* B1 magnesium selenide: DFT (r2SCAN) E − EZB 9.28 meV per atom
* B8 beryllium selenide: PBEsol+D3(BJ) (remark: doubtful: it includes the strain energy of another functional's geometry) E − EZB 339.1 meV per atom
* wurtzite zinc selenide: WC (remark: doubtful: it includes the strain energy of another functional's geometry) E − EZB 4.38 meV per atom
* gallium arsenide (P63/mmc): DFT (LDA) (remark: doubtful: it includes the strain energy of another functional's geometry) E − EZB 315.9 meV per atom